Formula; Symmetry; Method; Volume [Å³ per atom]
La2Pd4Zn3In; P-4m2; r²SCAN; 20.1
MnRhTiS4; Cm; r²SCAN; 17.2